According to LDA, Ca4PdCu3 (Pmm2) has an area-weighted mean surface energy from the Wulff construction of 0.78 J/m², a relative area of the most exposed facet family in the Wulff construction of 43 %, a flatness of the equilibrium crystal shape of 1.39, a Wulff shape elongation of 1.04, a Wulff shape sphericity Ψ of 0.89 and a formation energy E_f of 5 nm NPs of -0.133 eV atom⁻¹.
At the r2SCAN+rVV10 level, the (112) surface of ErMn2Ge2 (I4/mmm) shows an electron work function of 4.30 eV.
At the r2SCAN level, antiperovskite Ni3InN(100) surface shows a ΔE_ads of undissociated N2 at the r²SCAN level of -0.52 eV.
According to HSE06+D3, Bi1 S1 Sb1 Te2 (R3m, #160) has a heat of formation of -0.25 eV atom⁻¹.
According to r2SCAN, Al24 B7 N32 V1 (P1, #1) (remark: the magnetic order is undecided) has a maximum on-site magnetic moment of 1.42 μ_B, a magnetization of 0.04 T and an energetic preference for ferromagnetism over the lowest-lying alternative ordering of 0.0 meV per magnetic atom.
According to G₀W₀@r2SCAN, before the exciton, SiO2 (Cm) has a calculated G0W0 band gap without excitonic effects of 9.81 eV.
According to GW (G₀W₀@r2SCAN), Ag1 La3 S7 Sn1 (P63, #173) (start: r²SCAN) has a calculated electronic band gap of 3.28 eV.
At the r2SCAN level, a Cu interstitial (Cu_i) in pyrochlore Y2Ru2O7 (remark: may include the filling of a band) shows an E_b of one added Cu atom of -2.79 eV.
According to r2SCAN, Hg1 Mo1 O4(001) surface (I41/a, #88) has a surface energy per unit area of 0.44 J/m².
At the r2SCAN+rVV10 level, Nb1 Pd1 Te5(001) surface (Pnma, #62) shows a surface energy per unit area of 0.18 J/m².
According to r2SCAN, Ag1 N2 Sb1 (I-42d, #122) has a density of 6.93 g/cm^3, an E_hull (compound itself excluded from the hull) of 636 meV per atom and a cohesive energy of 3.12 eV atom⁻¹.
At the r2SCAN, against HSE06's band edges level, a substitutional Na impurity at the Sr site (Na_Sr) in CaFe2O4-type SrY2O4 shows a donor ionisation energy (E_C − E_D) of 4.75 eV, an acceptor ionization energy of 0.72 eV and a deepest defect energy level (above the VBM or below the CBM, whichever is closer) of 0.72 eV.